## K₂GeAs₂ (Ibam, no. 72)
r²SCAN results
electronic contribution to the dielectric constant: 6.13